- Ta_W defect in a free-standing 2H-WTe₂ monolayer: r2SCAN+rVV10 (remark: depends on the cell's size; such values missed their lab check) donor level (+/0) above Ev -0.21 eV, donor level (+/0) below Ec 1.38 eV, ε(+1/0) − E_vac -5.09 eV
- substitutional Zn on the Sn site in a freestanding puckered SnSe monolayer: r2SCAN+rVV10 (remark: the carrier is lower when delocalised; an unsure charge correction; such values missed their lab check) transition level (2+/0) above Ev -0.38 eV, transition level (2+/0) below Ec 1.77 eV, ε(+2/0) − E_vac -5.03 eV
- alpha-Ge, gold interstitial (Auᵢ): r2SCAN with HSE06 band edges (remark: an unsure finite-size correction; a lower state may be missing; the guest may have taken a host atom's site; spin-orbit coupling matters here, and is left out; less sure for a partly filled d or f shell; this method missed its lab check) transition level (+/-) above Ev 0.59 eV, transition level (+/-) below Ec 0.16 eV
- YAG (Y3Al5O12) (Ia-3d), interstitial N: DD-RSH-CAM (remark: a lower state may be missing; the host's gap may be too wide; this method missed its lab check) triple donor level (3+/2+) above Ev 2.84 eV, triple donor level (3+/2+) below Ec 5.25 eV, acceptor level (0/-) above Ev 4.70 eV, acceptor level (0/-) below Ec 3.39 eV, transition level (-/3-) above Ev 5.95 eV, transition level (-/3-) below Ec 2.14 eV
- tetragonal ZrO₂, germanium replacing zirconium (Ge_Zr): hybrid DFT (HSE06) (remark: the host's gap may be too narrow) transition level (0/2-) above Ev 4.44 eV, transition level (0/2-) below Ec 1.30 eV
- Se interstitial inside the layer of free-standing monolayer 1T-PtSe₂: r2SCAN+rVV10 with spin–orbit coupling (remark: the same atoms are lower as another defect; such values missed their lab check) acceptor level (0/-) above Ev 1.15 eV, acceptor level (0/-) below Ec 0.25 eV, ε(0/-1) − E_vac -4.60 eV
- 2H-AlN, lithium–oxygen complex (Li_Al–O_N), ground-state configuration in each charge state: DD-r2SCAN (remark: the spin is unsure; not checked against measurements) donor level (+/0) above Ev 1.07 eV, d(ET − EV)/dp, +1/0 level -7 meV/GPa, d[EC − ε(+1/0)]/dP 51 meV/GPa
- interstitial Zn in amorphous Si₃N₄, mean over the most stable site of each cell: r2SCAN+rVV10 on r2SCAN geometries (remark: not checked against measurements; a learned potential made the glass; the guest binds to a flaw of the glass in some cells; a charge between them is left out, as it didn't stay on the guest) transition level (2+/0) above Ev 1.30 eV
- hexagonal GaN, carbon replacing nitrogen (C_N): r2SCAN with HSE06 band edges (remark: the host's gap may be too narrow; this method missed its lab check) acceptor level (0/-) above Ev 0.98 eV, acceptor level (0/-) below Ec 2.23 eV [measured: GaN (P63mc): defect level above the valence band = 0.89 eV (for C, acceptor, N site), defect level below the conduction band = 3.28 eV (for C, acceptor, C on N site related, n-type GaN, DLOS)]
- ordered Ga₀.₁₂₅Al₀.₈₇₅N (Cm), beryllium replacing aluminum (Be_Al), ordered alloy, Wyckoff position 4b, coordinated by 4 N at an average distance of 1.89 Å: r2SCAN with HSE06 band edges + a polaron self-interaction correction (remark: the host's gap may be too narrow; this method missed its lab check) acceptor level (0/-) above Ev 1.21 eV, acceptor level (0/-) below Ec 4.02 eV
- fluorite CaF₂, hydrogen–hydrogen complex (Hᵢ–Hᵢ), ground-state configuration in each charge state: DFT (r2SCAN) (remark: the pair may not be bound; not checked against measurements) transition level (2+/0) above Ev 2.72 eV, d(ET − EV)/dp, +2/0 level -35 meV/GPa, d[EC − ε(+2/0)]/dP 102 meV/GPa
- O2 on S's site in free-standing monolayer 1T-HfS2: rev-vdW-DF2 (remark: a shallow level, mostly set by the cell's size; depends on the cell's size; one charge is never the lowest in HSE06 (negative U); such values missed their lab check) double acceptor level (-/2-) above Ev 0.61 eV, double acceptor level (-/2-) below Ec 0.61 eV, ε(-1/-2) − E_vac -5.90 eV